First-principles data

DFT-PBE predicts that the Pd$_{2}$In$_{3}$(0001) surface in No. 164 (film thickness 5.6 Å) has a mean distance to the nearest neighbour of 2.830 Å, a distance between the film's outermost nuclei of 3.895 Å and a shortest distance between two atoms of 2.827 Å.
PBE+D3(BJ) predicts that an ultrathin sheet of TiPI in No. 156 (2-layer-thick film) has a mean distance to the nearest neighbour of 2.563 Å, a height between the outermost atoms of 9.157 Å and a mean spacing of the layers of 6.054 Å.
DFT-PBEsol gives the M'-YTaO$_{4}$(010) surface in No. 13 (film thickness 10.8 Å) a mean distance to the nearest neighbour of 1.959 Å, a distance between the film's outermost nuclei of 9.991 Å and a shortest distance between two atoms of 1.845 Å.
DFT (LDA) predicts that the (11-20) surface of InAlPAs in R3m (8.1 Å film) has a mean distance to the nearest neighbour of 2.409 Å, a distance between the film's outermost nuclei of 7.014 Å and a shortest distance between two atoms of 2.333 Å.
DFT-PBEsol gives the CoZnTe$_{2}$(10$\bar{1}$0) surface in No. 164 (film thickness 7.3 Å) a mean distance to the nearest neighbour of 2.580 Å, a distance between the film's outermost nuclei of 6.028 Å and a shortest distance between two atoms of 2.523 Å.
DFT-PBE gives the TiSi(100) surface in No. 65 (film thickness 3.7 Å) a mean distance to the nearest neighbour of 2.683 Å, a distance between the film's outermost nuclei of 2.013 Å and a shortest distance between two atoms of 2.683 Å.
DFT-PBEsol gives the fcc Pd(111) surface (film thickness 4.5 Å) a mean distance to the nearest neighbour of 2.739 Å, a distance between the film's outermost nuclei of 2.248 Å and a shortest distance between two atoms of 2.739 Å.
DFT-r2SCAN predicts that the (100) surface of HfZr2Ti3N6 in C2/m (14.0 Å film) has a mean distance to the nearest neighbour of 2.121 Å, a distance between the film's outermost nuclei of 12.45 Å and a shortest distance between two atoms of 1.979 Å.
DFT-PBE predicts that the (11-20) surface of Al2PSb in R3m (8.3 Å film) has a mean distance to the nearest neighbour of 2.441 Å, a distance between the film's outermost nuclei of 7.330 Å and a shortest distance between two atoms of 2.347 Å.
DFT-PBE gives the Sc$_{5}$InN$_{6}$(010) surface in No. 65 (film thickness 13.7 Å) a mean distance to the nearest neighbour of 2.218 Å, a distance between the film's outermost nuclei of 11.60 Å and a shortest distance between two atoms of 2.167 Å.
DFT-PBE predicts that the NbSiC$_{2}$(11$\bar{2}$0) surface in No. 156 (film thickness 8.0 Å) has a mean distance to the nearest neighbour of 1.924 Å, a distance between the film's outermost nuclei of 6.809 Å and a shortest distance between two atoms of 1.779 Å.
DFT-r2SCAN predicts that the NbO$_{2}$(100) surface in No. 12 (film thickness 6.1 Å) has a mean distance to the nearest neighbour of 1.908 Å, a distance between the film's outermost nuclei of 5.831 Å and a shortest distance between two atoms of 1.787 Å.
DFT-r2SCAN gives the K$_{2}$PtC$_{2}$(11$\bar{2}$0) surface in No. 164 (film thickness 10.2 Å) a mean distance to the nearest neighbour of 2.028 Å, a distance between the film's outermost nuclei of 7.711 Å and a shortest distance between two atoms of 1.262 Å.
DFT-PBEsol gives the Ba$_{2}$P(10$\bar{1}$1) surface in No. 166 (film thickness 7.8 Å) a mean distance to the nearest neighbour of 3.039 Å, a distance between the film's outermost nuclei of 5.175 Å and a shortest distance between two atoms of 3.014 Å.
PBE+D3(BJ) gives an ultrathin sheet of ordered In$_{0.5}$Ga$_{0.5}$Se in No. 156 (2-layer-thick film) a mean distance to the nearest neighbour of 2.573 Å, a height between the outermost atoms of 13.30 Å and a mean spacing of the layers of 8.179 Å.
DFT-r2SCAN gives the CaF2-type PtAl$_{2}$(110) surface (film thickness 12.5 Å) a mean distance to the nearest neighbour of 2.517 Å, a distance between the film's outermost nuclei of 10.29 Å and a shortest distance between two atoms of 2.496 Å.